ordered GeSe0.25S0.75 (P-1) by r2SCAN+rVV10 -> monolayer thickness excluding van der Waals radii 2.60 Å, layer-to-layer distance in the crystal 5.33 Å, minimum interlayer atom–atom distance 3.30 Å
ClI2Pr (Cmcm) by r2SCAN+rVV10 -> monolayer thickness excluding van der Waals radii 3.75 Å, layer-to-layer distance in the crystal 6.85 Å, minimum interlayer atom–atom distance 3.95 Å
FeO6Si2 (C2/c) by r2SCAN+U+rVV10 -> monolayer thickness excluding van der Waals radii 6.65 Å, layer-to-layer distance in the crystal 9.16 Å, minimum interlayer atom–atom distance 2.85 Å
Fe2RhSe4 (C2/m) by r2SCAN+rVV10 -> monolayer thickness excluding van der Waals radii 3.31 Å, layer-to-layer distance in the crystal 6.23 Å, minimum interlayer atom–atom distance 3.51 Å
AgF7Ru (P21/c) by r2SCAN+rVV10 -> monolayer thickness excluding van der Waals radii 8.33 Å, layer-to-layer distance in the crystal 7.70 Å, minimum interlayer atom–atom distance 2.59 Å
AlCu2Sr2 (R-3m) by r2SCAN+rVV10 -> monolayer thickness excluding van der Waals radii 5.02 Å, layer strain upon isolation from the bulk 0.7 %, layer-to-layer distance in the crystal 9.20 Å, minimum interlayer atom–atom distance 4.04 Å
SbSeV (C2/m) by r2SCAN+rVV10 -> monolayer thickness excluding van der Waals radii 3.35 Å, layer-to-layer distance in the crystal 6.04 Å, minimum interlayer atom–atom distance 3.50 Å
CrPtTe4 (P2/m) by r2SCAN+rVV10 -> monolayer thickness excluding van der Waals radii 3.21 Å, layer-to-layer distance in the crystal 5.60 Å, minimum interlayer atom–atom distance 3.57 Å
C34H28CaN2O8P2 (C2) by r2SCAN+rVV10 -> monolayer thickness excluding van der Waals radii 10.06 Å, layer-to-layer distance in the crystal 11.01 Å, minimum interlayer atom–atom distance 2.51 Å
O5Te2Tl2 (P21/c) by r2SCAN+rVV10 -> monolayer thickness excluding van der Waals radii 6.32 Å, layer-to-layer distance in the crystal 6.38 Å, minimum interlayer atom–atom distance 3.24 Å
O2Pd (P63mc) by r2SCAN+rVV10 -> monolayer thickness excluding van der Waals radii 1.96 Å, layer strain upon isolation from the bulk -0.5 %, layer-to-layer distance in the crystal 4.19 Å, minimum interlayer atom–atom distance 2.86 Å
SnGeS2 (Pm) by r2SCAN+rVV10 -> monolayer thickness excluding van der Waals radii 2.11 Å, layer-to-layer distance in the crystal 4.35 Å, minimum interlayer atom–atom distance 3.19 Å
V2O5 (Pnma) by r2SCAN+rVV10 -> monolayer thickness excluding van der Waals radii 4.82 Å, layer-to-layer distance in the crystal 4.92 Å, minimum interlayer atom–atom distance 2.61 Å
BaCl5Ni (Immm) by r2SCAN+U+rVV10 -> monolayer thickness excluding van der Waals radii 3.15 Å, layer-to-layer distance in the crystal 5.26 Å, minimum interlayer atom–atom distance 3.32 Å
Mn2Te3Se (Pm) by r2SCAN+rVV10 -> monolayer thickness excluding van der Waals radii 3.26 Å, layer-to-layer distance in the crystal 5.90 Å, minimum interlayer atom–atom distance 3.54 Å
Cl5K (Cm) by r2SCAN+rVV10 -> monolayer thickness excluding van der Waals radii 6.03 Å, layer-to-layer distance in the crystal 7.67 Å, minimum interlayer atom–atom distance 3.12 Å